Simulation summary

When ScPb2TaO6 [No. 38] is calculated with HSE06, the theoretical bandgap is 3.89 eV.

When SrCaZr2O6 [P4/mmm] is calculated with PBE, the E_f is -3.19 eV per atom.